Q: What does r²SCAN+rVV10 give for AlAuB$_4$Cd$_4$F$_{28}$ (space group #2)?
A: The density is 4.64 g/cm^3, the formation energy with respect to competing phases is 45 meV per atom and the E$_{coh}$ is 4.27 eV/atom.

Task: estimate the r2SCAN meta-GGA result for N$_4$RbTi$_3$ (space group #11).
Answer: density 3.67 g/cm^3, formation energy with respect to competing phases 11 meV per atom, E$_{coh}$ 5.75 eV/atom and density of states at the Fermi energy 0.28 per eV per atom

Q: What does r2SCAN meta-GGA give for ordered Hf$_{0.5}$Zr$_{0.5}$O$_2$ (space group #119)?
A: The density is 6.51 g/cm^3 and the E$_{coh}$ is 7.63 eV/atom.

Task: estimate the r²SCAN+rVV10 result for LiTaTe$_2$ (space group #194).
Answer: density 8.22 g/cm^3, formation energy with respect to competing phases 60 meV per atom and E$_{coh}$ 4.38 eV/atom

Task: estimate the r2SCAN meta-GGA result for Be4TeO7 (space group F-43m).
Answer: density 4.20 g/cm^3, formation energy with respect to competing phases -62 meV per atom and E$_{coh}$ 5.47 eV/atom
In the lab, it shows a density of 4.2 g/cm³ (cubic, powder, measured density).

Task: estimate the r2SCAN meta-GGA result for ordered CaSe$_{0.5}$S$_{0.5}$ (space group #187).
Answer: density 3.19 g/cm^3, formation energy with respect to competing phases 95 meV per atom and E$_{coh}$ 4.71 eV/atom

Q: What does r2SCAN meta-GGA give for As$_2$O$_3$ (space group #56)?
A: The density is 4.05 g/cm^3, the formation energy with respect to competing phases is 56 meV per atom and the E$_{coh}$ is 4.06 eV/atom.
Measurements on As2O3 (amorphous) find a density of 3.74 g/cm³ (298 K). Measurements on As2O3 (phase not stated) find a cohesive energy of 4.16 eV per atom (heats of formation).

Q: What does r²SCAN+rVV10 give for SeTe$_2$ (space group #186)?
A: The density is 6.05 g/cm^3, the formation energy with respect to competing phases is 54 meV per atom and the E$_{coh}$ is 2.51 eV/atom.

Q: What does r2SCAN meta-GGA give for KMg4As3 (space group P4/mmm)?
A: The density is 2.94 g/cm^3, the formation energy with respect to competing phases is 25 meV per atom and the E$_{coh}$ is 2.83 eV/atom.

Q: What does r2SCAN meta-GGA give for IrNaO$_3$ (space group #148)?
A: The density is 6.99 g/cm^3, the formation energy with respect to competing phases is 10 meV per atom and the E$_{coh}$ is 4.52 eV/atom.

Task: estimate the r²SCAN+rVV10 result for In$_2$Se$_4$Si (space group #23).
Answer: density 4.72 g/cm^3, formation energy with respect to competing phases 98 meV per atom and E$_{coh}$ 3.51 eV/atom

Task: estimate the r2SCAN meta-GGA result for BiAuO2 (space group P21/m).
Answer: density 10.37 g/cm^3, formation energy with respect to competing phases 49 meV per atom and E$_{coh}$ 3.66 eV/atom

Q: What does r2SCAN meta-GGA give for Fe2OsAlGe2 (space group I4mm)?
A: The density is 9.20 g/cm^3, the formation energy with respect to competing phases is 117 meV per atom, the E$_{coh}$ is 4.89 eV/atom and the density of states at the Fermi energy is 0.45 per eV per atom.

Q: What does r2SCAN meta-GGA give for MgZn5O6 (space group Cm)?
A: The density is 5.25 g/cm^3, the formation energy with respect to competing phases is 27 meV per atom and the E$_{coh}$ is 4.01 eV/atom.

Task: estimate the r²SCAN+rVV10 result for CsMgSiTe$_3$ (space group #14).
Answer: density 4.25 g/cm^3, formation energy with respect to competing phases -11 meV per atom and E$_{coh}$ 3.30 eV/atom

Task: estimate the r²SCAN+U result for Na5La5V6O26 (space group Pm).
Answer: density 4.09 g/cm^3 and formation energy with respect to competing phases 86 meV per atom